First-principles data

formula, space group, functional, modulus of rigidity [GPa], elastic modulus (E) [GPa]
Ag8Hg4Ge3NbTe8S8, C2, r2SCAN+rVV10, 12, 33
chalcopyrite AlAgSe2, -, r2SCAN, 18, 48